{"compound": "PbGe₉", "space_group": "R3m", "method": "r2SCAN meta-GGA", "DOS near E_F (about ±0.2 eV) [states/eV per atom]": 0.074}